DFT results

a-La2Si2O7, reaction La-O + HBr → La-Br + H-O of one molecule with one La-O bond, single reaction site chosen for low E_product, 2.64 Å bond, first shell of attacked La: 9 O, of leaving O: 3 La, θ at O = 95° and 138° relative to the bond
functional: r2SCAN on r2SCAN+rVV10 geometries
remark: the same calculation in r2SCAN+rVV10 missed its lab check on reaction energies; a learned potential made the glass; other bonds change too; the search is unsure in glasses with a metal; the molecule falls apart with no barrier; the attacked bond doesn't fully break
reaction energy (from the free gas and the empty glass, negative if favourable): -1.54 eV

gas-phase ligand exchange between MoHCl4 and BH3 to form MoH2Cl3 and BH2Cl
functional: PBE0-D3(BJ)//ωB97X-D3(BJ)
remark: not checked against measurements
reaction enthalpy at 298 K: -51.5 kJ/mol